Calculated properties

Within GGA-PBEsol, a Zn dopant on a Sn site in AgCuSn (I4/mmm) (10% Zn doping) is found to have a near-Fermi-level density of states (DOS, window half-width ≈ 0.4 eV) of 0.321 states/eV per atom.
An In dopant on a Zn site in Zn2Al3 (C2/m) (1/14 substitution) was studied in revPBE, where its near-Fermi-level density of states (DOS, window half-width ≈ 0.4 eV) equals 0.352 states/eV per atom.
Within GGA-PBE, a neutral vacant Ir site in IrAuAg2 (Pmm2) (32-atom supercell) is found to have a near-Fermi-level density of states (DOS, window half-width ≈ 0.4 eV) of 0.658 states/eV per atom.
Within GGA-PBE, Fe substituting for Cu in AgCuAl6 (P4/mmm) (1 in 4) is found to have a near-Fermi-level density of states (DOS, window half-width ≈ 0.4 eV) of 0.404 states/eV per atom.